Within r²SCAN, YPb2SbO6 [C2/c, no. 15] is found to have a mean atoms-in-molecules (AIM) basin volume for Pb of 21.1 Å³, a mean atoms-in-molecules (AIM) basin volume for Y of 12.1 Å³, a mean atoms-in-molecules (AIM) basin volume for Sb of 8.8 Å³ and a mean atoms-in-molecules (AIM) basin volume for O of 13.6 Å³.
Within r²SCAN, Th6Mn23-type Fe23Y6 [Fm-3m, no. 225] (remark: metallic, and in good metals electrons carry most of the heat) is found to have a Pugh ratio (K/G) of 1.78, a longitudinal elastic wave velocity (v_l) of 5.48 km s⁻¹, a transverse speed of sound of 3.11 km s⁻¹, a Debye-averaged speed of sound of 3.45 km s⁻¹, a characteristic Debye temperature Θ of 414 K and a κ_ph,min of 1.1 W/m·K.
Within r²SCAN, In4PtLa [Cmcm, no. 63] is found to have a colour parameter L* of 82, a CIE a* of 1, a b* of 3 and a C*_ab of 3.
Within r²SCAN+rVV10, C20H15BrN2OS [P-1] is found to have a ΔE(VB1–VB2) of 0.11 eV.